DFT results

| compound | system | method | force on chlorine directed back towards the surface at 7.6 fs [eV/Å] | force on chlorine directed back towards the surface at 15.4 fs [eV/Å] | force on chlorine directed back towards the surface at 22.2 fs [eV/Å] | force on chlorine directed back towards the surface at 30.88 fs [eV/Å] | force on chlorine directed back towards the surface at 40.28 fs [eV/Å] | force on chlorine directed back towards the surface at 50.56 fs [eV/Å] |
|---|---|---|---|---|---|---|---|---|
| Si(110), with one H on each top Si atom, then modified (added HCl: 2.4 per nm²) | recoil ejection of Cl from the surface, kick along the outward normal to the Cl atom, which has 1 Cl-Si bond to the surface and lies 1.01 Å below the highest atom, 1.25 nm² cell at 0 K, one trajectory after a recoil of 9.322 eV | r2SCAN molecular dynamics | 0.95 | 1.79 | 2.21 | 2.37 | 2.26 | 1.95 |